DFT results

cubic Cu7Cr (space group Fm-3m), substitutional iron on the chromium site (FeCr), 1-in-4 replacement by DFT-PBEsol => substitution energy -0.16 eV
AgBSe2, Ge substituting for B in a sheet, 1 in 8 by DFT (r2SCAN) => substitution energy 0.62 eV
orthorhombic Zn2CdMgO4 (space group Pmm2), substitutional aluminum on the zinc site (AlZn), 1-in-8 replacement by DFT-PBEsol (remark: doubtful) => substitution energy -3.36 eV
rhombohedral Sn3Ge3Si8 (space group R3m), substitutional arsenic on the germanium site (AsGe) (site 3 of 3), 1-in-9 replacement by DFT (r2SCAN) => substitution energy 0.59 eV
4H-SnS2 (space group P63mc), Cu substituting for Sn, 1 in 8 by DFT (r2SCAN) (remark: doubtful: it includes the strain energy of another functional's geometry) => substitution energy 2.74 eV
AlTa2C MAX phase (space group P6_3/mmc), substitutional arsenic on the aluminum site (AsAl), 1-in-8 replacement by DFT-PBEsol (remark: doubtful) => substitution energy 0.76 eV
monoclinic Ga4CdP4S (space group Cm), substitutional germanium on the gallium site (GeGa) (site 2 of 4), 1-in-12 replacement by DFT-PBEsol => substitution energy 1.47 eV
B4PAs2Sb (space group Pmm2), Si substituting for P, 1 in 8 by PET-MAD-S 1.6 (machine-learned potential) => substitution energy 0.96 eV
CdInSbS (space group R3m), Ag substituting for Cd, 1 in 7 by GAM (remark: doubtful) => substitution energy 0.72 eV
ilmenite CdSnO3 (space group R-3), P substituting for Sn, 1 in 8 by DFT (r2SCAN) => substitution energy 0.59 eV
orthorhombic Al3GaPd4La2 (space group C222), substitutional hafnium on the lanthanum site (HfLa), 1-in-6 replacement by DFT-PBEsol => substitution energy 1.62 eV
monoclinic Mo3WS7Te (space group Pm), substitutional bismuth on the molybdenum site (BiMo) (site 2 of 3), 1-in-12 replacement by MACE-MPA-0 (machine-learned potential) (remark: doubtful: it includes the strain energy of another functional's geometry) => substitution energy 4.90 eV
rhombohedral Ag2SrLi2P2 (space group R-3m), substitutional silicon on the phosphorus site (SiP), 1-in-8 replacement by DFT-PBEsol => substitution energy 1.25 eV
tetragonal Hf2Ge (space group I4/mcm), substitutional ruthenium on the hafnium site (RuHf), 1-in-16 replacement by r²SCAN+SOC (remark: doubtful: it includes the strain energy of another functional's geometry) => substitution energy 1.36 eV
tetragonal TaP (space group I4_1md), substitutional scandium on the tantalum site (ScTa), 1-in-18 replacement by BLYP (remark: doubtful: it includes the strain energy of another functional's geometry) => substitution energy -0.37 eV
monoclinic Al8PAs5Sb2 (space group Cm), substitutional zinc on the aluminum site (ZnAl) (site 3 of 8), 1-in-24 replacement by DFT (LDA) (remark: doubtful: it includes the strain energy of another functional's geometry) => substitution energy 0.99 eV
tetragonal Cu2TiSb (space group P4/mmm), substitutional germanium on the antimony site (GeSb), 1-in-8 replacement by DFT-PBEsol => substitution energy -0.38 eV
tetragonal Al4PtCo3 (space group P4/mmm), substitutional zinc on the aluminum site (ZnAl), 1-in-16 replacement by r²SCAN+SOC (remark: doubtful: it includes the strain energy of another functional's geometry) => substitution energy 0.98 eV
tetragonal AlMnV4 (space group P4/mmm), substitutional titanium on the vanadium site (Ti(V)) (next to 4 Al, 1 Mn and 9 V), 1-in-16 replacement by MS0 (remark: doubtful: it includes the strain energy of another functional's geometry) => substitution energy -0.28 eV
triclinic Ga4In4Se7Te (space group P1), substitutional thallium on the indium site (TlIn) (site 1 of 4), 1-in-8 replacement by PET-OMAD-S+D3(BJ) (machine-learned potential) => substitution energy 0.62 eV
orthorhombic In2RuMg (space group Cmcm), substitutional iron on the ruthenium site (FeRu), 1-in-6 replacement by DFT (r2SCAN) => substitution energy 0.87 eV
tetragonal AgPt5Si (space group P4/mmm), substitutional arsenic on the silicon site (AsSi), 1-in-4 replacement by DFT (r2SCAN) => substitution energy 1.46 eV
monoclinic Pb4Mg3S3Se4 (space group Cm), substitutional chlorine on the selenium site (ClSe) (site 4 of 4), 1-in-12 replacement by hybrid DFT (HSE06) => substitution energy -0.14 eV
hexagonal BaSi2 (space group P6/mmm), substitutional palladium on the silicon site (PdSi), 1-in-24 replacement by r²SCAN-L (remark: doubtful: it includes the strain energy of another functional's geometry) => substitution energy -2.06 eV